Calculated properties

Compound	Space group	System	Method	Remark	Result
ML SnS$_2$ atop polar ML CuGaP$_2$Se$_6$	-	√3×√3 on 1×1, 30° rotation, polar layer bearing the strain, dipole-toward-SnS$_2$ state minus dipole-away-from-SnS$_2$ state	HSE06 on r²SCAN+rVV10 geometries	not checked against measurements	ΔVBO (SnS$_2$ VBM − polar-layer VBM) -0.279 eV; CBO change (SnS$_2$ minus polar layer) -0.244 eV; mean electrostatic potential shift Δφ at the atoms of SnS$_2$ minus that at the atoms of the polar layer 0.305 V
monoclinic ZrO$_2$	P2$_1$/c	ruthenium on the zirconium site, charge 0, spin 1, about C1 symmetry, nucleus: Ru with 6 O at 1.89 to 2.17 Å, part of the defect and with the most spin	DD-PBE0 on HSE06 geometries	transition-metal guests' couplings missed their lab check; the orbital term is left out, and may be large	A$_{iso}$(¹⁰¹Ru) 73.5 MHz; ¹⁰¹Ru uniaxial hyperfine parameter (A∥ − A$_{iso}$)/2 -19.9 MHz